{"formula": "TiZrN2", "sg": "R-3m, rhombohedral", "case": "(10-10) facet, slab thickness = 3.6 Å", "xc": "PET-OMat-S (machine-learned potential)", "surface energy [J/m²]": 2.27}